When α-Ga2O3 [R-3c] (bands: hse06, direction: fastest, kelvin: 300, field: 100, length: 50) is calculated with ensemble Monte Carlo (on r2SCAN's valleys corrected by HSE06), the average electron velocity over the first 50 nm at 100 kV/cm is 1.37 10⁷ cm/s and the longitudinal electron mobility (∥ E, Monte Carlo) is 380 cm²/Vs.